r2SCAN gives MgSi in P-1, No. 2 an ε_2^inter(3 eV) of 28 and an ε_2^inter(5 eV) of 6.9.